According to DFT (r2SCAN), an O atom (bonded to 2 In and 2 Ga; 3.76 Å from the defect) at an O vacancy (charge +2; the missing O was bonded to 2 In, 1 Ga and 1 Zn; nearest metals Zn at 2.2 Å, In at 2.5 Å, In at 2.6 Å, Ga at 3.0 Å and Ga at 3.3 Å) in amorphous InGaZnO4 with a low mass density of 5.53 g cm⁻³ (remark: such values missed their lab check; a learned potential made the glass; includes a lasting rearrangement of the glass) has a ¹⁷O QCC (C_Q) of -2.53 MHz and a η (EFG) of 0.67.